## potassium trifluorostannate(II) in Pm-3m
SevenNet-l3i5 (machine-learned potential) results
shear modulus (VRH average): 15.02 GPa
Young's modulus (Voigt–Reuss–Hill average): 40.27 GPa
second-order elastic constant C11: 84.61 GPa
second-order elastic constant C12: 20.92 GPa
second-order elastic constant C44: 8.59 GPa
VRH Poisson's ratio: 0.341

## ordered Nb0.8Ta0.2N in R-3m
PET-OMat-S (machine-learned potential) results
shear modulus (VRH average): 72.35 GPa
Young's modulus (Voigt–Reuss–Hill average): 199.5 GPa
second-order elastic constant C11: 372.6 GPa
second-order elastic constant C12: 206.2 GPa
second-order elastic constant C13: 251.3 GPa
second-order elastic constant C33: 308.6 GPa

## Al5N2PAs2 in R3m
PET-OMAD-S (machine-learned potential) results
shear modulus (VRH average): 33.43 GPa
Young's modulus (Voigt–Reuss–Hill average): 89.57 GPa
second-order elastic constant C11: 123.9 GPa
second-order elastic constant C12: 72.12 GPa
second-order elastic constant C13: 61.57 GPa
second-order elastic constant C33: 218.4 GPa

## MoTeBr in F-43m
SevenNet-l3i5 (machine-learned potential) results
shear modulus (VRH average): 15.63 GPa
Young's modulus (Voigt–Reuss–Hill average): 41.96 GPa
second-order elastic constant C11: 67.40 GPa
second-order elastic constant C12: 32.91 GPa
second-order elastic constant C44: 14.63 GPa
VRH Poisson's ratio: 0.343

## PdPtGeSi in Pm
PET-OMat-S (machine-learned potential) results
shear modulus (VRH average): 50.09 GPa
Young's modulus (Voigt–Reuss–Hill average): 134.7 GPa

## Al3GaAs3Sb in R3m
PET-MAD-S 1.6+D3(BJ) (machine-learned potential) results
shear modulus (VRH average): 35.74 GPa
Young's modulus (Voigt–Reuss–Hill average): 90.38 GPa
second-order elastic constant C11: 116.5 GPa
second-order elastic constant C12: 40.07 GPa
second-order elastic constant C13: 32.58 GPa
second-order elastic constant C33: 131.9 GPa

## SnGe2Si3N8 in Pm
GGA-PBEsol results
shear modulus (VRH average): 79.62 GPa
Young's modulus (Voigt–Reuss–Hill average): 204.2 GPa

## SnZrBa2O6 in P4/mmm
MACE-MPA-0+D3(BJ) (machine-learned potential) results
shear modulus (VRH average): 86.33 GPa
Young's modulus (Voigt–Reuss–Hill average): 215.9 GPa
second-order elastic constant C11: 260.2 GPa
second-order elastic constant C12: 98.13 GPa
second-order elastic constant C13: 78.60 GPa
second-order elastic constant C33: 267.3 GPa